Calculated properties

triclinic Ag₁₆TiGe₇O₂₄ (space group P1) was studied in HSE, where its E_form equals -0.97 eV per atom. A (0001)-oriented surface of rhombohedral Sc₂In₂N (space group R-3m) was studied in r²SCAN, where its surface energy per unit area equals 0.72 J/m2. A (210)-oriented surface of cubic MgPd₂Au (space group Fm-3m) was studied in r²SCAN (remark: perhaps lowered by a distortion), where its surface energy per unit area equals 1.36 J/m2. Within r²SCAN, CaInBr3 (space group Cmcm) is found to have a total magnetic moment per atom of 0.00 μB per atom. A neutral vacancy on the Cu sublattice in monoclinic Cu₂ScTe₃ (space group C2/m) (in the copper-rich limit) was studied in r²SCAN+rVV10, where its defect formation energy equals 0.57 eV. A (20-21)-oriented surface of hexagonal RbNi₂Al₉ (space group P6/mmm) (without spin polarization) was studied in r²SCAN, where its work function equals 3.63 eV. Within r²SCAN+rVV10, orthorhombic ThWSi₂ (space group Pnma) is found to have a total magnetic moment per atom of 0.00 μB per atom. A (100)-oriented surface of cubic Ca₃Ir₄Ge₄ (space group I-43m) (alternative termination) was studied in r²SCAN, where its surface energy per unit area equals 1.46 J/m2.